First-principles data

At the RPBE at r2SCAN's lattice level, a Cl atom occupying a C lattice site in 4H-SiC (4H host, defect with charge +1 and Cs point-group symmetry) (remark: the ground state's spin is unsure) shows a Cl–Si separation averaged over 3 neighbours of the defect's chlorine atom (96-site supercell, single-k-point sampling) of 2.308 Å.